| compound | case | method | remark | result |
|---|---|---|---|---|
| amorphous oxide with a metal composition of In:Ga:Zn = 2:2:1 | O atom (bonded to 2 In and 1 Ga at 1.83 to 2.15 Å), non-defective cell, melt-quench realization 4 | r2SCAN | such values missed their lab check; a learned potential made the glass | ¹⁷O NMR quadrupolar coupling parameter C_Q -4.63 MHz; asymmetry parameter of the nuclear quadrupole interaction 0.88 |
| C interstitial at the 53° asymmetric GB (12 -10 -2 3)/(-4 -6 10 13) in hcp Ru | number 117 of 123 candidate sites, most stable first, ranked by a machine-learned force field, solute areal density 0.77 nm⁻² | r2SCAN | - | minimum C-Ru distance 1.85 Å; QTAIM (Bader) atomic charge of the C solute -0.76 e; Voronoi atomic volume at the carbon solute 9.3 Å^3 |